Calculated properties

compound	system	method	remark	result
gaseous ZrI	name: zirconium monoiodide	binary-encounter-Bethe (BEB) theory on G0W0 levels//ωB97X-D3(BJ)	not checked against measurements; a ground state's spin is unsure	peak total electron-impact ionisation cross-section 13.4 Å²; electron kinetic energy at the ionisation cross-section peak (E_peak) 48 eV
gaseous GaCl3(py)	name: trichloro(pyridine)gallium	binary-encounter-Bethe (BEB) theory on Hartree-Fock orbitals with an ωB97M-V threshold	this method missed its lab check	peak total electron-impact ionisation cross-section 22.7 Å²